* boron nitride (BN) in P-6m2, atomically thin sheet, 1L: HSE06@PBE E_vac − E_VBM 6.64 eV
* TaNbAsP in Imm2, (010) surface, 3.4 Å film: revPBE E_vac − E_VBM 4.88 eV
* SnSiO4 in Cmmm, (010) surface plane, t_film = 6.5 Å: PBE E_vac − E_VBM 7.50 eV
* Bi5SbTe9, atomically thin sheet: rev-vdW-DF2 E_vac − E_VBM 5.37 eV